First-principles data

Task: estimate the MS0 result for AgHg2InTeSe3 (space group Cm, #8).
Answer: mixing enthalpy with respect to I-42m AgHg2InSe4 and I-42m AgHg2InTe4 5.037 meV/atom